RbSe [P31m], Te on the Se site (site 2 of 2), site fraction 1/18 / MACE-MPA-0 (machine-learned potential) / substitution energy: 0.13 eV
Nb2WCN2 [P-6m2], F on the N site, site fraction 1/8 / HSE06 / substitution energy: 2.14 eV
TiRuIrSn [I-4m2], Bi on the Sn site, site fraction 1/8 / PBEsol / substitution energy: 1.68 eV
MgHgTe2 [Pmn21], Ag on the Hg site, site fraction 1/8 / LDA (remark: doubtful: it includes the strain energy of another functional's geometry) / substitution energy: 0.76 eV